Calculated properties

DFT (PBEsol) gives Va_Ru^{0} in PrRu2Ge2 (I4/mmm) (25-atom cell) a mean radial displacement of the defect's first coordination shell (positive outward) of -0.234 Å and a maximum host-atom displacement Δr_max of 0.241 Å.
r2SCAN meta-GGA gives ordered Si0.5Ge0.5 (Pnnm) a formation energy per atom of 0.01 eV atom⁻¹.
HISS gives AgH3NBr (P21/m) a calculated minimum direct band gap of 4.465 eV.
r2SCAN meta-GGA predicts that Cr4SnS8(001) (F-43m) (5.0 Å film) has a magnetic moment of 0.92 Bohr magnetons per atom.
HISS gives Sn_Ge in La2Ir4GeAs3 (P-4m2) (1 in 4) an electronic DOS in a window of about ±0.4 eV centered on the Fermi energy of 0.326 states/eV per atom.
r2SCAN meta-GGA predicts that Fe8N(101) (I4/mmm) (4.1 Å film) has a magnetic moment of 2.60 Bohr magnetons per atom.
HSE06+D3(BJ) gives TaSe2 (C2/m) an electronic DOS in a window of about ±0.4 eV centered on the Fermi energy of 0.294 states/eV per atom.
DFT (PBEsol) predicts that B_Al^{0} in GaAlBN3 (Cc) (36-atom cell, from the pure elements) has an E_form of 1.38 eV.
HISS predicts that a nanosheet of AsS2 has a calculated maximum bandgap in the neighbourhood of the Fermi energy of 3.014 eV and a calculated gap between the highest occupied and lowest unoccupied levels of 3.014 eV.
r2SCAN meta-GGA gives Sc5Ga2N7 (C2/m) a hole effective mass (harmonic mean over directions) of 0.443 m₀.
r2SCAN+SOC predicts that Pt_Au in YAuAl (Pnma) (1 in 8) has an electronic DOS in a window of about ±0.4 eV centered on the Fermi energy of 0.489 states/eV per atom.
HSE06 hybrid DFT gives CoNi5(11-20) (P-6m2) (6.1 Å film) (remark: doubtful: the run may have ended in a false, metastable or unconverged electronic or spin state) an electronic DOS in a window of about ±0.2 eV centered on the Fermi energy of 0.271 states/eV per atom, a spin polarization around the Fermi energy of -7.38 % and a maximum local spin moment of 2.150 μB.
r2SCAN+SOC predicts that YGa3Al2 (P-3m1) has an electronic DOS in a window of about ±0.2 eV centered on the Fermi energy of 0.195 states/eV per atom.
DFT-LDA predicts that Ti3Cu2Ga(110) (P4/mmm) (7.9 Å film) has a work function Φ of 4.10 eV.
DFT (PBEsol) predicts that the (10-10) surface of Ni2AuCuSn4 (P-3m1) (10.5 Å film) has an electronic DOS in a window of about ±0.2 eV centered on the Fermi energy of 0.549 states/eV per atom.
DFT (PBEsol) gives Zn6Te5S (P31m) an effective mass of electrons of 0.11 m₀.
DFT (PBEsol) gives YCuSe2(11-20) (P3m1) (6.1 Å film) a γ_surf of 0.70 J m⁻².
r2SCAN meta-GGA predicts that Cr2SbTe6(11-20) (P-31m) (10.5 Å film) (remark: not the ground state) has a magnetic moment of 0.50 Bohr magnetons per atom.
vdW-DF2 predicts that Re_Mo (site 3 of 4) in Nb3Mo13 (Pm-3m) (1 in 26) has an electronic DOS in a window of about ±0.4 eV centered on the Fermi energy of 0.542 states/eV per atom.
r2SCAN+rVV10 predicts that Mg_Ca (17-fold site) in CaSi3 (I4/mmm) (1 in 16) has an electronic DOS in a window of about ±0.4 eV centered on the Fermi energy of 0.325 states/eV per atom.
DFT (PBEsol) predicts that ordered Zr2Ge0.5Si0.5(101) (P4/mcc) (8.3 Å film) has a work function Φ of 3.45 eV.
SevenNet-0+D3(BJ) (machine-learned potential) predicts that HfP2O6ClF (P3m1) has an isotropic shear modulus μ (Hill approximation) of 21.61 GPa, an E_VRH of 53.25 GPa, a highest Γ-point phonon frequency of the simulation cell of 1090 1/cm and a νH of 0.232.
HSE06 hybrid DFT predicts that Ge(100) (P43212) (14.8 Å film, hydrogen-capped) has a calculated band gap of 1.53 eV.
HISS predicts that Mg_Mo^{0} in MgMoRh2 (P4/mmm) (32-atom cell) has an electronic DOS in a window of about ±0.4 eV centered on the Fermi energy of 0.440 states/eV per atom.